compound  symmetry  method  result
Nb5Ir4Ga  P4/mmm  DFT-r2SCAN  (ρλ)_max (worst transport axis) 13.6 ×10⁻¹⁶ Ω m²
C35H24Cu2N2O14  P-1  DFT-HSE06  maximum magnitude of the atomic-sphere moment μ(Cu) 0.76 μB
FrSc(CO3)2  C2/c  DFT-r2SCAN  principal EFG component V_zz at the C site 2.74 ×10²¹ V/m²; η of the EFG at C 0.09
Zr2AuGe2  P4/mbm  DFT-r2SCAN  unsigned quadrupole coupling constant (QCC) of Ge 52.9 MHz; highest Ge NQR frequency 8.81 MHz